DFT results

| formula | space group | functional | TO(Γ) frequency [cm^-1] | LO phonon frequency at Γ [cm^-1] | observed |
|---|---|---|---|---|---|
| α-Sn | Fd-3m | HSEsol | 199 | 199 | zone-centre TO phonon = 202 cm⁻¹ (diamond, zone-centre optical mode, TO and LO degenerate), zone-centre LO phonon = 6 THz, or 200 cm⁻¹ (α (diamond type)) |